DFT results

With rev-vdW-DF2//r2SCAN+rVV10, we obtain for the reaction Al(acnac)2* + F* → Al vacancy + AlF(acnac)2(g) (acnac = 4-iminopent-2-en-2-olate) at a top Al atom (originally bonded to 3 F and 3 O) on fluorinated (0001)-oriented alpha-phase Al2O3, fluorine areal density 10.2×10¹⁴ cm⁻² (with surface reconstruction, 1.37 nm² surface cell) (remark: not checked against measurements; the surface has many rebuilt forms, and lower ones may exist) a desorption energy of the etch product of 5.49 eV.

Calculations on the reaction Mn(Me2amd)* + Cl* → Mn vacancy + MnCl(Me2amd)(g) (Me2amd = N,N'-dimethylacetamidinate) at a top Mn atom (originally bonded to 5 Cl) on MnCl2(10-14) surface (surface area of 1.58 nm² per cell) with ωB97M-V//r2SCAN+rVV10 (remark: not checked against measurements) yield a desorption energy of the etch product of 3.02 eV.

With HSE06-D3(BJ)//r2SCAN+rVV10, we obtain for the reaction Hf(NMe2)3* + F* → Hf vacancy + HfF(NMe2)3(g) at a top Hf atom (originally bonded to 6 F; already out on the surface, 6.3 Å from its lattice site) on m-HfO2(-111) fluorinated to 18.3 F per nm² (with surface reconstruction, 1.31 nm² surface cell) (remark: not checked against measurements; the last uptake includes an O atom's return to its site; the surface has many rebuilt forms, and lower ones may exist; the surface is metastable, as it has a lower form) a desorption energy of the etch product of 2.83 eV.

Calculations on the reaction Zr(CF3COO)* + 3 F* → ZrF3(CF3COO)(g) at the added Zr atom (originally bonded to 6 F) on β-ZrF4(100) with one extra ZrF4 unit (surface area of 1.54 nm² per cell) with RPBE//r2SCAN+rVV10 (remark: not checked against measurements) yield a desorption energy of the etch product of 0.05 eV.

With rev-vdW-DF2//r2SCAN+rVV10, we obtain for the reaction AlBr2* + F* → Al vacancy + AlFBr2(g) at a top Al atom (originally bonded to 6 F) on α-AlF3(01-12) at its sixfold-coordinated site (surface area of 1.92 nm² per cell) (remark: not checked against measurements; a state may be metastable) a desorption energy of the etch product of 4.02 eV.

Calculations on the reaction La(CH3COO)3* → La vacancy + La(CH3COO)3(g) at a top La atom (originally bonded to 8 Cl) on LaCl3(10-10) surface (surface area of 1.96 nm² per cell) with HSE06-D3(BJ)//r2SCAN+rVV10 (remark: not checked against measurements) yield a desorption energy of the etch product of 5.20 eV.

With ωB97M-V//r2SCAN+rVV10, we obtain for the reaction Cu(CH3)* → Cu vacancy + Cu(CH3)(g) at a top Cu atom (originally bonded to 3 Cl) on CuCl(110) surface (surface area of 1.60 nm² per cell) (remark: not checked against measurements; the whole slab distorted, so it may not be the real surface) a desorption energy of the etch product of 2.45 eV.

Calculations on the reaction Hf(HCOO)3* + F* → HfF(HCOO)3(g) at the added Hf atom (originally bonded to 6 F) on HfF4(100) plus one HfF4 unit (surface area of 1.52 nm² per cell) with rev-vdW-DF2//r2SCAN+rVV10 (remark: not checked against measurements) yield a desorption energy of the etch product of 2.97 eV.